Formula  Space group  Functional  Remark  Highest phonon wavenumber at q = 0 (without LO–TO splitting) [1/cm]
platinum palladium silicide PtPdSi  P-62m, no. 189  PET-OMAD-S (machine-learned potential)  without LO-TO splitting  381
NiCu6 intermetallic  C2/m, no. 12  EAM (force field)  without LO-TO splitting  255
Pd2GeSi  Pmc21, no. 26  PET-OMAD-S (machine-learned potential)  without LO-TO splitting  344
Nb2CO  R-3m, no. 166  PBE  without LO-TO splitting  730